DFT results

## monoclinic HfO2 in P21/c, monoclinic, aluminum-for-hafnium substitution next to a lanthanum-for-hafnium substitution (Al_Hf–La_Hf), charge -1, spin 1/2, about C1 symmetry, nucleus: Hf with 7 O at 2.02 to 2.32 Å, 2.13 Å from the atom with the most spin
DD-PBE0 on HSE06 geometries results
remark: this charge is never the stable one
spin density integrated over the atom's Voronoi cell: -0.016 electrons

## 4H-SiC in P63mc, Si on C's site next to interstitial O, 4H polytype, charge +1, spin 1/2, on the quasi-cubic site of C, about C1 symmetry, nucleus: Si with 4 C at 1.87 to 1.89 Å, 4.63 Å from the atom with the most spin
DD-PBE0 on HSE06 geometries results
remark: this charge is never the stable one
spin density integrated over the atom's Voronoi cell: 0.044 electrons